Simulation summary

| formula | symmetry | method | result |
|---|---|---|---|
| ZrVRu2 | #225 | DFT-r2SCAN | interband ε2 (3 eV) 24; interband ε2 (5 eV) 16 |
| Au4Zn2AlSn | #166 | DFT-r2SCAN | interband ε2 (0.5 eV) 147; interband ε2 (0.75 eV) 78; interband ε2 (1 eV) 35; interband ε2 (1.25 eV) 20; interband ε2 (1.5 eV) 16; interband ε2 (2 eV) 13 |
| Sc4Ir5In | #123 | DFT-r2SCAN | interband ε2 (3 eV) 7.4; interband ε2 (5 eV) 18 |
| NbPdCu | #107 | DFT-r2SCAN | interband ε2 (0.5 eV) 108; interband ε2 (0.75 eV) 68; interband ε2 (1 eV) 49; interband ε2 (1.25 eV) 37; interband ε2 (1.5 eV) 30; interband ε2 (2 eV) 19 |